{"compound": "monoclinic HfO₂", "system": "N_O–Hᵢ center, O site surrounded by 3 Hf atoms averaging 2.08 Å away, m_tot(q = +3) = 1 μB, m_tot(q = +2) = 0 μB, q = +2 not in its ground-state configuration", "method": "r²SCAN + one-dimensional multiphonon theory with HSE06 coupling", "remark": "one charge is never the lowest (negative U); it has rearranged away from the named sites; the pair isn't bound at some charges; the host also self-traps holes; from an extrapolated curve; the repulsion is overstated; such values missed their lab check badly, and real capture can be far faster", "σ_p (direct multiphonon, 300 K, q = +2) [cm²]": 4e-21}